Calculations on Cu migration by the interstitial mechanism in Nb (Im-3m) with optB86b-vdW on r2SCAN geometries (remark: the same calculation in r2SCAN missed its lab check) yield a highest saddle-point energy relative to the substitutional solute of 2.64 eV.